First-principles data

Mn-Co-Pt-Ni compound MnCoPtNi (space group Pmm2, #25) / PET-OMat-S (machine-learned potential) / lowest Γ-point phonon frequency excluding acoustic modes (imaginary reported as negative) 109.8 cm-1